Task: estimate the DFT-r2SCAN result for the (001) surface of SrPtGe (P213) (13.2 Å film).
Answer: γ_surf 1.1 J m⁻²

Task: estimate the OFR2 result for B20 nickel monosilicide.
Answer: density of states N(E) averaged over approximately EF ± 0.4 eV 0.353 states/eV per atom

Task: estimate the DFT-r2SCAN result for a Bi-for-Se substitution (BiSe) in chalcopyrite copper gallium diselenide (substituted fraction x = 1/16).
Answer: substitution energy 2.2 eV

Task: estimate the DFT-PBEsol result for MgYPdAg (F-43m).
Answer: bulk modulus B 86 GPa

Q: What does DFT-HSE06 give for Ba2Ag2AsSb (P-6m2)?
A: The calculated gap between the highest occupied and lowest unoccupied levels is 0.395 eV.

Task: estimate the PBEsol+DMFT result for a neutral N vacancy (next to 5 Ti and 1 V) in Ti2VCN2 (I4mm) (30-atom cell).
Answer: maximum dynamically screened moment of a d shell in the paramagnetic state 0.584 μB and maximum instantaneous local moment of a d shell 1.883 μB

Task: estimate the PET-MAD-S 1.6+D3(BJ) (machine-learned potential) result for ordered MoS₀.₅Se₀.₅Te (C2/m, monoclinic).
Answer: minimum optical phonon frequency ω_min at the Γ point (imaginary modes negative) 19.57 cm^-1

Q: What does DFT-HSE06 give for a NaTbSe₂(112̄0) slab (R3̄m, rhombohedral) (thickness t = 8.2 Å) (remark: doubtful)?
A: The calculated Eg is 2.8 eV.

Q: What does PET-MAD-S 1.6+D3(BJ) (machine-learned potential) give for neutral interstitial Nb (Nbᵢ) in ordered Ta₀.₂₅Nb₀.₇₅As₀.₁₂₅P₀.₈₇₅ (Pm, monoclinic) (32 atoms per supercell, pure elements as reference)?
A: The defect formation enthalpy ΔHf is 5.8 eV.

Q: What does HSE12 give for a Sn-for-Ga substitution (SnGa) in Mg₈Ga (I4/mmm, tetragonal) (substituted fraction x = 1/8)?
A: The density of states N(E) averaged over approximately EF ± 0.4 eV is 0.309 states/eV per atom.

Task: estimate the EAM (force field) result for Fe3Co6Ni2Pd4 (Cm).
Answer: bulk modulus B 160 GPa

Q: What does r2SCAN+SOC give for a Zr-for-Ti substitution (ZrTi) (14-fold site) in ordered Hf₀.₅Ti₁.₅Al (P3̄m1, trigonal) (dopant: Zr, 16.7%)?
A: The density of states N(E) averaged over approximately EF ± 0.4 eV is 0.899 states/eV per atom.

Task: estimate the mTASK result for SrPb₂Te₂Se (Immm, orthorhombic).
Answer: electron effective mass 0.23 m0

Q: What does DFT-PBEsol give for a CoPdSi(100) slab (P4/nmm, tetragonal) (thickness t = 14.0 Å)?
A: The work function Φ is 4.8 eV.

Q: What does DFT-PBEsol give for a Ca-for-Ba substitution (CaBa) (site 2 of 2) in hexagonal BaFeO₃ (substituted fraction x = 1/6)?
A: The density of states N(E) averaged over approximately EF ± 0.4 eV is 0.266 states/eV per atom, the electron spin polarization in an energy window around EF is -50.98 %, the total magnetic moment per cell is 19.99 μB and the maximum local spin moment is 3.393 μB.

Task: estimate the DFT-r2SCAN result for an Al-for-Pt substitution (AlPt) in MgHfPtZn (F4̄3m, cubic) (dopant: Al, 25%).
Answer: cell parameter a 6.502 Å, avg. dopant–NN distance (8 neighbors) 2.862 Å and change in cell volume per atom 1.834 %

Task: estimate the r2SCAN+rVV10 result for a Fe-for-Ni substitution (FeNi) in δ-Al₃Ni₂ (substituted fraction x = 1/18).
Answer: substitution energy 1.7 eV

Task: estimate the DFT-r2SCAN result for a neutral Te vacancy (VTe) (site 2 of 3) in MgZn₅S₃Te₃ (P3m1, trigonal) (supercell size: 36 atoms).
Answer: average outward movement of the atoms coordinating the defect site -0.373 Å and max. displacement of host atoms 0.661 Å

Q: What does r2SCAN+rVV10 give for ordered Cd₀.₅Hg₁.₅GeTe₄ (C2, monoclinic)?
A: The directional harmonic mean hole mass ⟨1/mh*⟩⁻¹ is 0.204 m0.

Task: estimate the DFT-r2SCAN result for a (100) surface slab of EuTiO₃Cl (thickness ≈ 9 Å).
Answer: ionization potential (IP) 6.0 eV

Q: What does optB88-vdW give for a HgGe₂S₂(112̄0) slab (R3̄m, rhombohedral) (thickness t = 7.1 Å)?
A: The work function Φ is 4.2 eV.

Task: estimate the HSEsol result for a Ta₂Ni₃(100) slab (P4/nmm, tetragonal) (thickness t = 6.3 Å).
Answer: work function Φ 4.2 eV

Q: What does DFT-r2SCAN give for the (100) surface of Au3In4Sn2 (I-4m2) (7.0 Å film) (remark: doubtful)?
A: The density of states N(E) averaged over approximately EF ± 0.2 eV is 0.486 states/eV per atom.

Task: estimate the DFT-r2SCAN result for a (100) film of Sc4FeCo3 (about 9 Å thick ({110} on the underlying cubic axes), with Ni for the outermost Co).
Answer: magnetic moment per atom 0.2 μ_B/atom

Q: What does HISS give for a Bi₃AsSe₂(010) slab (C2/c, monoclinic) (thickness t = 20.7 Å)?
A: The density of states N(E) averaged over approximately EF ± 0.2 eV is 0.415 states/eV per atom.

Q: What does r2SCAN+D3(BJ) give for an atomically thin sheet of ordered InSe₀.₇₅S₀.₂₅ (Pm, monoclinic) (1L nanosheet)?
A: The cleaving energy is 0.3 J m⁻².

Q: What does DFT-HSE06 give for a neutral Pd vacancy (VPd) in Pt₃Pd₃GeSi₂ (P3, trigonal) (27 atoms per supercell, pure elements as reference) (remark: doubtful: it includes the strain energy of another functional's geometry)?
A: The defect formation enthalpy ΔHf is 1.6 eV.

Q: What does DFT-r2SCAN give for neutral interstitial Cu (Cuᵢ) in CuZnP₂O₇ (C2, monoclinic) (supercell size: 33 atoms)?
A: The total magnetic moment per cell is 2 μB and the maximum local spin moment is 0.545 μB.

Q: What does DFT-r2SCAN give for Lu substituting for Ba (site 1 of 2) in BaTiO3 (C2221) (1 in 6)?
A: The cell parameter a is 5.733 Å, the b-axis length is 9.886 Å, the cell parameter along the c axis is 13.90 Å and the change in cell volume per atom is -1.399 %.

Task: estimate the r2SCAN+D3(BJ)-ATM result for an In₂GaP₂As(010) slab (Cm, monoclinic) (thickness t = 6.1 Å).
Answer: γ_surf 0.8 J m⁻²

Q: What does HISS give for a W-for-Y substitution (W(Y)) (6-fold site) in Y₂VO₅ (C2/c, monoclinic) (substituted fraction x = 1/8)?
A: The calculated gap between the highest occupied and lowest unoccupied levels is 1.597 eV, the total magnetic moment per cell is 7 μB and the maximum local spin moment is 1.498 μB.

Task: estimate the DFT-r2SCAN result for a Fe-for-Cu substitution (FeCu) in Sc₆Cu₂O (P2₁/c, monoclinic) (substituted fraction x = 1/8).
Answer: cell parameter a 6.016 Å, b-axis length 6.227 Å, cell parameter along the c axis 10.54 Å, avg. dopant–NN distance (6 neighbors) 2.610 Å and change in cell volume per atom -0.376 %